Calculated properties

ordered GaP0.5As0.5 (space group P3m1) was studied in r²SCAN (remark: without LO-TO splitting), where its highest Γ-point phonon frequency equals 357 cm^-1. Hf3ZrS5Se3 (space group Pm) was studied in PET-OMAD-S+D3(BJ) (machine-learned potential) (remark: without LO-TO splitting), where its highest Γ-point phonon frequency equals 331 cm^-1. hcp Ru was studied in LDA (remark: without LO-TO splitting), where its highest Γ-point phonon frequency equals 277 cm^-1. Within PBE, B2 TaRu (remark: without LO-TO splitting) is found to have a highest Γ-point phonon frequency of 136 cm^-1. Within optB86b-vdW, Cu3Au-type Ir3Pa ((001) biaxial strain, ε = +2.4%) (remark: without LO-TO splitting) is found to have a highest Γ-point phonon frequency of 165 cm^-1. Within PET-OMAD-S (machine-learned potential), Al2GaScN4 (space group P3m1) (remark: without LO-TO splitting) is found to have a highest Γ-point phonon frequency of 780 cm^-1. Within PBEsol, ordered Cd0.25Hg0.75Te (space group P-4m2) (remark: without LO-TO splitting) is found to have a highest Γ-point phonon frequency of 145 cm^-1. Zn2STe (space group P3m1) (-2.25% biaxial strain in the (11-20) plane) was studied in PBEsol (remark: without LO-TO splitting), where its highest Γ-point phonon frequency equals 312 cm^-1.